Computed values

We ran RPBE//rev-vdW-DF2 on the formation of NH₂* and H* from NH₃* on the Mo(110) slab with Cp preadsorbed at a surface density of 1.7 nm⁻² (surface cell area 1.75 nm²) (remark: the clean surface's cell may differ in width) and found that its energy of the transition state less that on the clean surface, both relative to the gas is 0.32 eV.
We ran RPBE//rev-vdW-DF2 on the reaction Ru(tmm)(CO)3* → Ru(CO)3* + tmm* on Ru(0001) precovered with 1.9 tmm per nm² (1.59 nm² cell, tmm: trimethylenemethane) (remark: DFT didn't follow the whole path; the clean surface's value is doubtful; it binds differently on the clean surface) and found that its energy of the transition state less that on the clean surface, both relative to the gas is 1.83 eV.
We ran optB88-vdW//rev-vdW-DF2 on the splitting of surface-bound NH₃ into surface-bound NH₂ and H on the iridium (111) surface already carrying 1.9 ethylcyclopentadienyl ligands per square nanometer (surface cell area 1.61 nm²) (remark: the same calculation in rev-vdW-DF2 missed its lab check on clean surfaces' barriers; the clean surface's cell may differ in width) and found that its energy of the transition state less that on the clean surface, both relative to the gas is 0.25 eV.
When the conversion of surface-bound N₂H₄ to surface-bound NH₂NH and one H adatom on Rh(111) with acac preadsorbed at an areal density of 1.3 nm⁻² (1.57 nm² cell, acac: acetylacetonate) is calculated with RPBE//rev-vdW-DF2 (remark: the clean surface's cell may differ in width), the energy of the transition state less that on the clean surface, both relative to the gas is -0.05 eV.
We ran RPBE//rev-vdW-DF2 on the reaction Cu(hfac)2* → Cu(CF3C(O)CC(CF3)O)(hfac)* + H* on Al-terminated θ-CuAl2(001) precovered with 3.8 C2H5 per nm² (1.83 nm² cell, hfac: hexafluoroacetylacetonate) (remark: the barrier may be too high, as the path starts above the reactants' lowest state; the layer rearranges into a higher form than its reference, and a lower one may exist; it binds differently on the clean surface) and found that its energy of the transition state less that on the clean surface, both relative to the gas is 4.09 eV.
When the reaction MoF6* → MoF5* + F* on Si-terminated tetragonal MoSi2(112) precovered with 7.3 H per nm² (1.24 nm² cell) is calculated with RPBE//rev-vdW-DF2 (remark: the surface itself rearranges; the layer rearranges into a higher form than its reference, and a lower one may exist; the saddle is mainly another motion than the bond's breaking; the clean surface's value is doubtful), the energy of the transition state less that on the clean surface, both relative to the gas is 0.69 eV.
We ran RPBE//rev-vdW-DF2 on H loss from adsorbed Ni(CH₂CHCH₂) to give Ni(CH₂CHCH)* and H* on Al/Ni-terminated NiAl(110) with 12.8 atoms/nm² of predeposited Al (surface cell area 0.94 nm²) (remark: the barrier may be too high, as the path starts above the reactants' lowest state; the surface itself rearranges; the barrier may be too low, as DFT didn't follow the whole path; it binds differently on the clean surface) and found that its energy of the transition state less that on the clean surface, both relative to the gas is -0.76 eV.